Computed values

Within r2SCAN+SOC, Sn2GeSi (space group P-3m1) is found to have a density of electronic states g(E) within roughly 0.2 eV on either side of the Fermi level of 0.198 states/eV per atom.
InBiO2 (space group R-3m) was studied in OFR2, where its density of electronic states g(E) within roughly 0.2 eV on either side of the Fermi level equals 0.146 states/eV per atom.
The (100) surface of MnGaAl2 (space group I4/mmm) (5.6 Å film) was studied in SOGGA, where its density of electronic states g(E) within roughly 0.2 eV on either side of the Fermi level equals 0.715 states/eV per atom, its spin polarization P close to the Fermi level equals -26.43 % and its maximum local spin moment equals 3.341 Bohr magnetons.
The (10-10) surface plane of hexagonal Y3Ir2NiAl3 (space group P-62m, No. 189) (12.0 Å film) was studied in HSE, where its density of electronic states g(E) within roughly 0.2 eV on either side of the Fermi level equals 0.621 states/eV per atom.
Within HSE, the (10-10) surface plane of hexagonal IrZnGa (space group P-62m, No. 189) (14.4 Å film) is found to have a density of electronic states g(E) within roughly 0.2 eV on either side of the Fermi level of 0.319 states/eV per atom.
hexagonal erbium (Er) (space group P6_3/mmc, No. 194) was studied in BEEF-vdW, where its density of electronic states g(E) within roughly 0.2 eV on either side of the Fermi level equals 6.566 states/eV per atom, its avg. Fermi velocity v_F equals 0.623 10⁵ m/s, its spin polarization P close to the Fermi level equals -70.00 % and its maximum local spin moment equals 2.378 Bohr magnetons. In the lab, Er (P63/mmc) shows an ordered moment of 9 μB (hcp, for Er, neutron diffraction).
Within r2SCAN+SOC, the (010) surface plane of orthorhombic ZrMoN2 (space group Pnma, No. 62) (7.6 Å film) is found to have a density of electronic states g(E) within roughly 0.2 eV on either side of the Fermi level of 0.398 states/eV per atom.
A (100) surface slab of Ti2Pt2In (about 7 Å thick (on the ordered crystal's own axes), with Au for the outermost Pt) was studied in HSE, where its density of electronic states g(E) within roughly 0.2 eV on either side of the Fermi level equals 0.744 states/eV per atom.
The (100) surface of Ir2Ni8Zn (space group C2/m) (12.2 Å film) was studied in optB88-vdW, where its density of electronic states g(E) within roughly 0.2 eV on either side of the Fermi level equals 1.655 states/eV per atom, its spin polarization P close to the Fermi level equals -19.03 % and its maximum local spin moment equals 0.718 Bohr magnetons.
Within GGA-PBEsol, the (100) surface plane of monoclinic Zn2Ga2Al3 (space group C2/m, No. 12) (5.7 Å film) (remark: doubtful) is found to have a density of electronic states g(E) within roughly 0.2 eV on either side of the Fermi level of 0.314 states/eV per atom.
The (0001) surface plane of trigonal Ir2Rh (space group P-3m1, No. 164) (6.6 Å film) was studied in HSE, where its density of electronic states g(E) within roughly 0.2 eV on either side of the Fermi level equals 0.743 states/eV per atom.
CaScSe2 (space group P4/mmm) was studied in GGA-PBEsol, where its density of electronic states g(E) within roughly 0.2 eV on either side of the Fermi level equals 0.405 states/eV per atom, its avg. Fermi velocity v_F equals 5.760 10⁵ m/s, its G_Hill equals 44.20 GPa, its Young's modulus E in the Hill approximation equals 109.2 GPa, its stiffness matrix element C11 equals 122.8 GPa and its stiffness matrix element C12 equals 66.83 GPa.
Within r2SCAN+D3(BJ), an isolated sheet of monoclinic ordered VSnS1.5Se2.5 (space group Cm, No. 8) (2 layers) is found to have a density of electronic states g(E) within roughly 0.2 eV on either side of the Fermi level of 0.285 states/eV per atom, a spin polarization P close to the Fermi level of 66.54 % and a maximum local spin moment of 1.224 Bohr magnetons.
monoclinic Ta3Mo (space group P2_1/m, No. 11) was studied in r²SCAN, where its density of electronic states g(E) within roughly 0.2 eV on either side of the Fermi level equals 0.874 states/eV per atom.
The (010) surface of ScZr7 (space group Immm) (9.8 Å film) was studied in GGA-PBEsol, where its density of electronic states g(E) within roughly 0.2 eV on either side of the Fermi level equals 1.316 states/eV per atom.
tetragonal HfAg3 (space group P4/nmm, No. 129) was studied in SG4, where its density of electronic states g(E) within roughly 0.2 eV on either side of the Fermi level equals 0.364 states/eV per atom.
Within GGA-PBEsol, the (100) surface of TiMo2Al2 (space group P4/mbm) (13.5 Å film) is found to have a density of electronic states g(E) within roughly 0.2 eV on either side of the Fermi level of 0.658 states/eV per atom.
Within mTASK, ScIrCoSn (space group F-43m) is found to have a density of electronic states g(E) within roughly 0.2 eV on either side of the Fermi level of 0.319 states/eV per atom, an avg. Fermi velocity v_F of 5.749 10⁵ m/s, a spin polarization P close to the Fermi level of 41.98 % and a maximum local spin moment of 1.639 Bohr magnetons.
The (010) surface plane of orthorhombic Y2Ni2Ga (space group Immm, No. 71) (5.3 Å film) was studied in HSE, where its density of electronic states g(E) within roughly 0.2 eV on either side of the Fermi level equals 0.674 states/eV per atom.
Within r2SCAN+SOC, the (100) surface plane of tetragonal Sc2Zn2Sn (space group P4/mbm, No. 127) (13.6 Å film) is found to have a density of electronic states g(E) within roughly 0.2 eV on either side of the Fermi level of 0.626 states/eV per atom.
Within r2SCAN+SOC, the (110) surface plane of tetragonal NbCuAl (space group I4mm, No. 107) (12.2 Å film) is found to have a density of electronic states g(E) within roughly 0.2 eV on either side of the Fermi level of 0.483 states/eV per atom.
The (001) surface plane of orthorhombic Nb5Ru6Pt (space group Immm, No. 71) (12.7 Å film) was studied in GGA-PBEsol, where its density of electronic states g(E) within roughly 0.2 eV on either side of the Fermi level equals 0.752 states/eV per atom.
Within r2SCAN+rVV10, a sheet of Mn2SSe2 (space group R-3m) (2 layers) is found to have a density of electronic states g(E) within roughly 0.2 eV on either side of the Fermi level of 0.251 states/eV per atom, a spin polarization P close to the Fermi level of 99.96 %, a maximum local spin moment of 4.019 Bohr magnetons and an orbital moment m_orb of the most strongly magnetic element of 0.014 Bohr magnetons.
Within r2SCAN+SOC, hexagonal Mg3Y3AuCu2 (space group P-62m, No. 189) is found to have a density of electronic states g(E) within roughly 0.2 eV on either side of the Fermi level of 0.849 states/eV per atom.